Simulation summary

| Formula | Symmetry | Case | Method | Remark | Isotropic part of the ¹¹⁵In hyperfine interaction [MHz] | Axial hyperfine parameter b for indium-115 (with A∥ = a + 2b) [MHz] |
|---|---|---|---|---|---|---|
| bixbyite indium(III) oxide | - | Al incorporated on the In sublattice (Al_In), charge +1, spin 1/2, on the In site with 6 O at a mean 2.19 Å, about C2 symmetry, nucleus: In with 5 O at 2.11 to 2.19 Å, 2.53 Å from the atom with the most spin, mean of 2 alike | PBEsol on HSE06 geometries | the isotropic part lacks core polarization | -85.1 | 3.36 |
| InGaZnO4 | P2/m | Ga on Zn's site next to a vacancy of In, Ga and Zn ordered in rows, charge -1, spin 1/2, on the In site with 6 O at a mean 2.19 Å, about Cs symmetry, nucleus: In with 6 O at 2.15 to 2.21 Å, 3.83 Å from the atom with the most spin | r2SCAN on HSE06 geometries | the isotropic part lacks core polarization | -1.45 | 0.40 |